La6PtSe5 [C2/m], Zr substituting for La (site 1 of 2), 1 in 18
functional: HSE06
substitutional energy: 2.07 eV

orthorhombic Sn₂Ge₃SiN₈ [Imm2], substitutional bismuth on the germanium site (Bi_Ge) (4-fold site), substituted fraction x = 1/6
functional: LAK
remark: doubtful
net μ_spin per cell: 0.250 Bohr magnetons
maximum site-projected spin moment: 0.057 Bohr magnetons

tetragonal Sn₂BeMgAs₄ [I-4]
functional: GW (G₀W₀@r2SCAN)
computed band gap Eg: 1.37 eV

trigonal PbTi₂Ba₃O₉ [P-3m1], substitutional nitrogen on the oxygen site (N_O) (next to 2 Ti), substituted fraction x = 1/18
functional: SOGGA
net μ_spin per cell: 1 Bohr magnetons
maximum site-projected spin moment: 0.499 Bohr magnetons